Simulation summary

We ran HSE06 on nitrogen incorporated on the oxygen sublattice (N_O) in lithium gallium tungsten oxide (LiGaW₂O₈) in P2/c, no. 13 (at (x, y, z) = (0.39, 0.12, 0.91), Wyckoff 4g) (remark: further charges may be stable) and found that its transition level above valence band (+3/+2) is 1.31 eV, its transition level below conduction band (+3/+2) is 3.37 eV, its transition level above valence band (+2/+1) is 1.71 eV, its transition level below conduction band (+2/+1) is 2.97 eV, its transition level above valence band (+1/0) is 1.85 eV and its transition level below conduction band (+1/0) is 2.83 eV.
We ran r²SCAN with HSE06 band edges on a native selenium interstitial (Seᵢ) in Zn₄SeS₃ in P4̄3m, no. 215 and found that its transition level above valence band (+2/+1) is 0.22 eV, its transition level below conduction band (+2/+1) is 2.81 eV, its transition level above valence band (+1/0) is 0.63 eV and its transition level below conduction band (+1/0) is 2.40 eV.
When a nitrogen–nitrogen defect pair (N_O–N_O) in beta-Ga₂O₃ in C2/m, no. 12 is calculated with HSE06, the transition level above valence band (+3/+2) is 1.55 eV, the transition level below conduction band (+3/+2) is 2.64 eV, the transition level above valence band (+2/0) is 1.87 eV, the transition level below conduction band (+2/0) is 2.31 eV, the transition level above valence band (0/-2) is 3.67 eV and the transition level below conduction band (0/-2) is 0.52 eV.
When platinum at an interstitial site (Ptᵢ) in tetragonal ZrO₂ is calculated with r²SCAN with HSE06 band edges (remark: further charges may be stable), the transition level above valence band (+5/+4) is 1.25 eV, the transition level below conduction band (+5/+4) is 4.46 eV, the transition level above valence band (+4/+2) is 2.53 eV, the transition level below conduction band (+4/+2) is 3.17 eV, the transition level above valence band (+2/0) is 3.40 eV and the transition level below conduction band (+2/0) is 2.31 eV.
We ran HSE06 on hafnium incorporated on the neodymium sublattice (Hf_Nd) in Nd(IO₃)₃ in P2₁/c, no. 14 (remark: 4f levels left out) and found that its transition level above valence band (+1/-1) is 3.09 eV and its transition level below conduction band (+1/-1) is 1.81 eV.
When hydrogen at an interstitial site (Hᵢ) in bismuth tin oxide (Bi₁₂SnO₂₀) in I23, no. 197 is calculated with HSE06, the transition level above valence band (+1/-1) is 3.02 eV and the transition level below conduction band (+1/-1) is 0.49 eV.
We ran r²SCAN with HSE06 band edges on hydrogen at an interstitial site (Hᵢ) in strontium zinc arsenide (Sr₂Zn₂As₃) in C2/m, no. 12 and found that its transition level above valence band (+1/-1) is 0.22 eV and its transition level below conduction band (+1/-1) is 0.43 eV.
We ran HSE06 on fluorine incorporated on the selenium sublattice (F_Se) in Cu₂HgSiTe₃Se in Cm, no. 8 and found that its transition level above valence band (+1/0) is 0.70 eV and its transition level below conduction band (+1/0) is 0.00 eV.
We ran HSE06 on fluorine incorporated on the oxygen sublattice (F_O) in indium gallium oxide (In₇GaO₁₂) in C2/c, no. 15 (at (0.13, 0.37, 0.04), Wyckoff 8f) and found that its transition level above valence band (+1/0) is 2.63 eV and its transition level below conduction band (+1/0) is 0.02 eV.
We ran HSE06 on Te on Sb's site in BiSb3Se6 in P21/m (site 2e at 0.35 0.25 0.93) and found that its transition level above valence band (+1/-1) is 0.55 eV and its transition level below conduction band (+1/-1) is 0.28 eV.
We ran r²SCAN with HSE06 band edges on terbium incorporated on the zirconium sublattice (Tb_Zr) in orthorhombic Zr₂WO₄(PO₄)₂ (remark: further charges may be stable; 4f levels left out) and found that its transition level above valence band (0/-1) is 1.62 eV and its transition level below conduction band (0/-1) is 3.65 eV.
When a native bismuth interstitial (Biᵢ) in lanthanum bismuth oxide (La₄Bi₂O₉) in P1, no. 1 is calculated with r²SCAN with HSE06 band edges (remark: further charges may be stable), the transition level above valence band (+3/+1) is 1.35 eV, the transition level below conduction band (+3/+1) is 2.25 eV, the transition level above valence band (+1/-1) is 2.24 eV and the transition level below conduction band (+1/-1) is 1.37 eV.
When ruthenium incorporated on the yttrium sublattice (Ru_Y) in YAG (Y₃Al₅O₁₂) in Ia3̄d, no. 230 is calculated with r²SCAN with HSE06 band edges, the transition level above valence band (0/-1) is 3.95 eV, the transition level below conduction band (0/-1) is 2.31 eV, the transition level above valence band (-1/-2) is 5.26 eV, the transition level below conduction band (-1/-2) is 1.00 eV, the transition level above valence band (-2/-3) is 6.04 eV and the transition level below conduction band (-2/-3) is 0.22 eV.
When a lithium–vacancy defect pair (Li_Zn–Va_Ga) in indium gallium zinc oxide (InGaZnO₄) in P2/m, no. 10 (modeled as an ordered alloy) is calculated with r²SCAN (remark: Li_Zn–v_Ga(-3) can rearrange into a lower defect; Li_Zn–v_Ga(-4) can rearrange into a lower defect; Li_Zn–v_Ga(-4) may not be converged; Li_Zn–v_Ga can rearrange into a lower defect), the transition level above valence band (-3/-4) is 1.53 eV.
When magnesium incorporated on the tin sublattice (Mg_Sn) in rutile SnO₂ is calculated with r²SCAN with HSE06 band edges, the transition level above valence band (-1/-2) is 1.54 eV and the transition level below conduction band (-1/-2) is 1.29 eV.
We ran HSE06 on lithium incorporated on the cadmium sublattice (Li_Cd) in HgCd₂SeS₂ in Cmc2₁, no. 36 and found that its transition level above valence band (+1/-1) is 0.22 eV and its transition level below conduction band (+1/-1) is 1.17 eV.
We ran HSE06 on Co on Zn's site in wurtzite ZnO in P63mc and found that its transition level above valence band (+1/0) is 0.99 eV and its transition level below conduction band (+1/0) is 1.54 eV.
When O vacancy in Al2HfO5 in Cmcm (site 8f at 0 0.31 0.56) is calculated with DD-RSH-CAM (remark: further charges may be stable), the transition level above valence band (+2/0) is 6.57 eV and the transition level below conduction band (+2/0) is 1.98 eV.
When fluorine incorporated on the selenium sublattice (F_Se) in chalcopyrite CuGaSe₂ in I4̄2d, no. 122 is calculated with r²SCAN with HSE06 band edges, the transition level above valence band (+1/-1) is 1.06 eV and the transition level below conduction band (+1/-1) is 0.29 eV.
We ran r²SCAN with HSE06 band edges on B vacancy in Sr2BN2F in Pnma and found that its transition level above valence band (-1/-3) is 3.68 eV and its transition level below conduction band (-1/-3) is 0.06 eV.
When a tantalum–vacancy defect pair (Ta_Hf–Va_Zr) in hafnium zirconium oxide (HfZrO₄) in Pc, no. 7 (modeled as an ordered alloy) is calculated with r²SCAN (remark: the host may rearrange around Ta_Hf–v_Zr(0); Ta_Hf–v_Zr can rearrange into a lower defect), the transition level above valence band (0/-1) is 0.92 eV.
When a vacant sulfur site (Va_S) in 4H-SnS₂ in P6₃mc, no. 186 (2a (0, 0, 0.12)) is calculated with r²SCAN+rVV10 with HSE06 band edges (remark: further charges may be stable), the transition level above valence band (+2/+1) is 1.22 eV, the transition level below conduction band (+2/+1) is 0.93 eV, the transition level above valence band (+1/0) is 1.34 eV and the transition level below conduction band (+1/0) is 0.81 eV.
When P on Si's site in chalcopyrite ZnSiAs2 in I-42d is calculated with DD-RSH-CAM, the transition level above valence band (+1/0) is 1.37 eV, the transition level below conduction band (+1/0) is 0.39 eV, the transition level above valence band (0/-1) is 1.49 eV and the transition level below conduction band (0/-1) is 0.28 eV.
When Te on Ga's site in chalcopyrite CuGaTe2 in I-42d is calculated with HSE06 (remark: further charges may be stable), the transition level above valence band (+1/0) is 0.31 eV, the transition level below conduction band (+1/0) is 1.08 eV, the transition level above valence band (0/-1) is 0.61 eV, the transition level below conduction band (0/-1) is 0.78 eV, the transition level above valence band (-1/-3) is 1.32 eV and the transition level below conduction band (-1/-3) is 0.07 eV.